formula	space group	system	functional	remark	result
Ba2ScAgO4	#123	-	vdW-DF3-opt1	-	lowest optical phonon at the zone centre (negative if imaginary) 81.53 cm⁻¹
La3Tl3SeS2Te3	#8	-	r²SCAN	-	static dielectric constant 19.5
PbSiP2	#122	-	HSE	-	volume 22.4 Å³/atom
ordered Mg0.5Hg0.5SiAs2	#82	fixed MgHgSi2P4 cell	WC	-	calculated smallest direct gap 1.448 eV
CaScSeS	#160	-	HSE	-	bulk modulus 75 GPa
ordered Mg0.2Hg0.2Zn0.6S	#160	-	r²SCAN+D3(BJ)-ATM+SOC	-	formation energy -0.99 eV/atom
Os3As2	#164	-	r²SCAN	-	lowest optical phonon at the zone centre (negative if imaginary) 80.21 cm⁻¹
Bi4P2S3	P-3m1	-	TM	doubtful	hole mass (harmonic mean over directions) 0.303 m_e